DFT results

Calculations on a Sc_Sb^× center in Ba2Sc2Sb2P (space group I4/mmm, No. 139) (35-atom cell, from the pure elements) with DFT-HSE06 (remark: doubtful: it includes the strain energy of another functional's geometry) yield a defect formation enthalpy ΔHf of 4.4 eV. With DFT-PBEsol, we obtain for a C_B^× center in MgB2C2 (space group Pnnm, No. 58) (60-atom cell, from the pure elements) a defect formation enthalpy ΔHf of 1.5 eV. Calculations on a F_i^× center in Sn2GeSiO8 (space group Imm2, No. 44) (36-atom cell, from the pure elements) with SevenNet-0 (machine-learned potential) yield a defect formation enthalpy ΔHf of 0.7 eV. With DFT-r2SCAN, we obtain for a Pb_Tl^× center in Tl2PbHfSe4 (space group C2/c, No. 15) (32-atom cell, from the pure elements) a defect formation enthalpy ΔHf of 1.1 eV. Calculations on a Ru_Co^× center (next to 7 Si) in Ru3Co5Si8 (space group R3, No. 146) (32-atom cell, from the pure elements) with SevenNet-0 (machine-learned potential) yield a defect formation enthalpy ΔHf of 0.0 eV. With DFT-r2SCAN, we obtain for a neutral Mo vacancy in V5Mo (space group P-3m1) (36-atom cell, V-rich) a defect formation enthalpy ΔHf of 3.1 eV. Calculations on a Va_S^× center (site 6 of 8) in W2TiMoS8 (space group P3m1, No. 156) (48-atom cell, from the pure elements) with DFT (LDA) (remark: doubtful: it includes the strain energy of another functional's geometry) yield a defect formation enthalpy ΔHf of 4.2 eV. Calculations on a Cu_i^× center in CdHg2S2Se (space group C2, No. 5) (24-atom cell, from the pure elements) with DFT (LDA) (remark: doubtful: it includes the strain energy of another functional's geometry) yield a defect formation enthalpy ΔHf of 0.8 eV. With DFT-PBEsol, we obtain for a Va_Sc^× center (3-fold site) in Sc4BiAs2 (space group P21/m, No. 11) (28-atom cell, from the pure elements) a defect formation enthalpy ΔHf of 2.5 eV. With rMS-RPBEl, we obtain for a Va_Si^× center in ScNb2Si2 (space group P4/mbm, No. 127) (30-atom cell, from the pure elements) (remark: doubtful: it includes the strain energy of another functional's geometry) a defect formation enthalpy ΔHf of 3.6 eV. Calculations on an Al_Sc^× center (6-fold site) in Sc3AlO6 (space group C2/m, No. 12) (40-atom cell, from the pure elements) with vdW-DF2 (remark: doubtful: it includes the strain energy of another functional's geometry) yield a defect formation enthalpy ΔHf of 0.7 eV. With PET-OMAD-S (machine-learned potential), we obtain for a Cu_i^× center in In2Ga2S3Se3 (space group R3, No. 146) (40-atom cell, from the pure elements) a defect formation enthalpy ΔHf of 0.3 eV. Calculations on a neutral Br vacancy (site 1 of 2) in CsCuBr3 (space group I4/mmm) (30-atom cell, from the pure elements) with DFT-PBEsol (remark: doubtful) yield a defect formation enthalpy ΔHf of 1.3 eV. With DFT-HSE06, we obtain for a Ge_Al^× center in CaPt2AlGe (space group P4/nmm, No. 129) (30-atom cell, from the pure elements) (remark: doubtful: it includes the strain energy of another functional's geometry) a defect formation enthalpy ΔHf of 0.6 eV. Calculations on a Va_Ru^× center in K2RuF2Cl4 (space group C2/m, No. 12) (36-atom cell, from the pure elements) with r2SCAN+rVV10 (remark: doubtful: it includes the strain energy of another functional's geometry) yield a defect formation enthalpy ΔHf of 7.8 eV. Calculations on a Sb_Sc^× center in SrScSb (space group I4/mmm, No. 139) (30-atom cell, from the pure elements) with DFT-r2SCAN yield a defect formation enthalpy ΔHf of -0.4 eV. With AM05, we obtain for a P_i^× center in Ga4Al3P3As4 (space group R3m, No. 160) (42-atom cell, from the pure elements) (remark: doubtful: it includes the strain energy of another functional's geometry) a defect formation enthalpy ΔHf of 2.8 eV. Calculations on a Va_Zn^× center in ordered Cd0.2Zn0.8Te (space group I-4, No. 82) (30-atom cell, from the pure elements) with MACE-MPA-0 (machine-learned potential) yield a defect formation enthalpy ΔHf of 1.5 eV. Calculations on a Va_V^× center (site 2 of 3) in TiV3C2P2 (space group P3m1, No. 156) (32-atom cell, from the pure elements) with DFT-r2SCAN yield a defect formation enthalpy ΔHf of 4.2 eV. Calculations on a neutral Zn vacancy in Zn2PBr (space group I-42d) (32-atom cell, from the pure elements) with PET-OMat-S (machine-learned potential) yield a defect formation enthalpy ΔHf of 1.5 eV. With PET-OMAD-S (machine-learned potential), we obtain for a W_Ta^× center in TaNb2WC3 (space group R3m, No. 160) (28-atom cell, from the pure elements) a defect formation enthalpy ΔHf of 0.7 eV. Calculations on a neutral Cu-on-In antisite (site 1 of 2) in Au12CuIn3 (space group P4/mmm) (32-atom cell, from the pure elements) with r2SCAN+rVV10 yield a defect formation enthalpy ΔHf of 0.6 eV. With DFT-r2SCAN, we obtain for a Va_V^× center (site 1 of 7) in V13Pd3 (space group Amm2, No. 38) (32-atom cell, V-rich) a defect formation enthalpy ΔHf of 2.8 eV. With PET-OMat-S (machine-learned potential), we obtain for a Va_W^× center (15-fold site) in V8W5 (space group R-3m, No. 166) (52-atom cell, V-rich) a defect formation enthalpy ΔHf of 4.3 eV. Calculations on a Va_O^× center (1-fold site) in ZnV2O6 (space group Amm2, No. 38) (36-atom cell, from the pure elements) with DFT-PBEsol yield a defect formation enthalpy ΔHf of 3.6 eV. Calculations on a neutral Co-on-Mg antisite in MgCo (space group Fd-3m) (24-atom cell, Co-rich) with DFT-HSE06 (remark: doubtful: it includes the strain energy of another functional's geometry) yield a defect formation enthalpy ΔHf of -0.6 eV. Calculations on an Ir_S^× center (site 2 of 2) in CuIrS2 (space group P21/m, No. 11) (32-atom cell, from the pure elements) with DFT-r2SCAN (remark: doubtful: it includes the strain energy of another functional's geometry) yield a defect formation enthalpy ΔHf of 3.9 eV. Calculations on a Va_Rb^× center in RbNaZnS2 (space group C2/c, No. 15) (30-atom cell, from the pure elements) with OFR2 (remark: doubtful: it includes the strain energy of another functional's geometry) yield a defect formation enthalpy ΔHf of 3.1 eV. Calculations on a H_i^× center in Y10Ga3Sb3 (space group P-62m, No. 189) (32-atom cell, from the pure elements) with DFT-PBEsol yield a defect formation enthalpy ΔHf of -1.0 eV. With DFT-HSE06, we obtain for a neutral Na vacancy in Na2FeSe2 (space group Ibam) (30-atom cell, from the pure elements) (remark: not the ground state; doubtful: the cells may differ in a second way, such as a distortion that only some of them made, so their differences needn't come from the stated change) a defect formation enthalpy ΔHf of 1.4 eV. Calculations on a neutral Cd vacancy (site 1 of 2) in Cd2Zn5Te7 (space group R3m) (42-atom cell, from the pure elements) with r2SCAN+SOC (remark: doubtful: it includes the strain energy of another functional's geometry) yield a defect formation enthalpy ΔHf of 2.2 eV. With BEEF-vdW, we obtain for a Va_Ca^× center in CaAuAl (space group Pnma, No. 62) (24-atom cell, from the pure elements) (remark: doubtful: it includes the strain energy of another functional's geometry) a defect formation enthalpy ΔHf of 2.0 eV.